Calculations on LaAu4In (space group F-43m, no. 216) with r2SCAN yield an E_f of -0.5 eV atom⁻¹.